SrCuZnGe₂, thin film exposing the (100) face, about 9 Å thick, orientation given in the ordered crystal's axes, with indium in place of the outermost zinc by DFT (PBEsol) → density of states within about 0.2 eV of the Fermi level 0.445 states/eV per atom